First-principles data

ordered Cd0.5Zn0.5Se [P63mc] (under biaxial strain of +3% in the (0001) plane) was studied in r2SCAN meta-GGA, where its V/N equals 26.6 Å^3/atom.